formula	space group	case	theory	remark	WF [eV]
ZrPo(10-10) surface	P6_3/mmc	6.5 Å slab	BEEF-vdW	doubtful	3.8
Mo3Zn2N(001) surface	P4_132	8.4 Å slab	vdW-DF-C09	-	4.1
CoVO4(001) surface	C2/m	5.9 Å slab	PBEsol+U	-	5.7
NbSn2S6	-	neutral missing niobium atom in a sheet, 36-atom simulation cell	r2SCAN meta-GGA	-	6.6